Mg2YAg [Cmcm, orthorhombic], Ti-for-Y substitution (TiY), sublattice concentration 1/8 / PET-OMat-S (machine-learned potential) / substitution energy: 1.63 eV
AgAlSnSe4 [Imma, orthorhombic], Sb-for-Se substitution (SbSe) (next to 1 Ag, 2 Al and 1 Sn), sublattice concentration 1/16 / WC (remark: doubtful: it includes the strain energy of another functional's geometry) / substitution energy: 1.77 eV